First-principles data

According to HSE06, YAgPd6O8 (space group Pm-3) has a theoretical largest gap near E$_F$ of 0.520 eV and a theoretical HOMO-LUMO gap of 0.520 eV.
At the r2SCAN level, Zr$_3$RhN (space group Cmcm) shows a volume of 16.9 A^3/atom.
According to PBEsol, a film with its surfaces parallel to the (101) planes of V$_2$Fe$_3$Al (approximately 11 Å thick, {310} in cubic notation, with copper replacing the outermost iron) has a total magnetic moment per atom of 0.09 μB per atom.
At the PBEsol level, a neutral As vacancy (next to 3 Pd and 6 Y) in YPdAs (space group P31m) (27-atom cell, from the pure elements) shows a formation energy of 4.15 eV.
According to r2SCAN, K$_2$TaNbO$_6$ (space group Imm2) (remark: doubtful) has a harmonic mean of the directional hole effective masses of 1.489 m0.
According to PET-OMAD-S (machine-learned potential), the (010) In$_4$HgTe$_3$ surface (space group P2/c) (8.7 Å thin film) has an E$_{surf}$ of 0.32 J m-2.
According to PBEsol, Hf2Ta2NbC5 (space group I4/mmm) has an E$_{form}$ of -0.81 eV per atom.
At the HSE06 level, the (010) La$_2$OS$_2$ surface (space group Cmc2$_1$) (22.9 Å thin film) shows a theoretical band gap of 2.82 eV.